We ran HSE03 on a V_C (q = 0) center (site 5 of 5) in 15R-CSi (R3m) (70-atom host supercell) and found that its calculated widest gap near the Fermi level is 1.737 eV, its calculated gap between filled and empty levels is 0.000 eV, its net spin moment of the cell is 2 μB and its largest spin moment on one atom is 0.105 μB. In experiments on undoped CSi (15R, R3m), the band gap is 3.0 eV (indirect).

We ran PBEsol on the CN2Nb2V(110) surface (I4/mmm) (film thickness 4.3 Å) and found that its surface energy is 1.41 J/m².

We ran RPBE on RuSi2 (Fm-3m) and found that its volume is 15.5 Å³ per atom.

We ran r2SCAN+rVV10 on a V_Al (q = 0) center (next to 9 Al and 3 Mo) in Al5Mo (R-3c) (48-atom host supercell) and found that its density of states within about 0.4 eV of the Fermi level is 0.190 states/eV per atom.

When As2Hf3S3 (P-62m) is calculated with optB88-vdW, the formation energy is -1.27 eV per atom.

When zinc-blende HgSe is calculated with AM05, the calculated gap between filled and empty levels is 0.000 eV.

We ran PBE on Sc substituting for Zr in rock-salt ZrN (Fm-3m) (1 in 16) and found that its lattice constant a is 4.591 Å, its mean distance from the doped site to its 6 nearest neighbours is 2.276 Å and its change in volume per atom is -0.364 %.

We ran LDA on HfSeTe (P3m1) and found that its density of states within about 0.4 eV of the Fermi level is 0.243 states/eV per atom.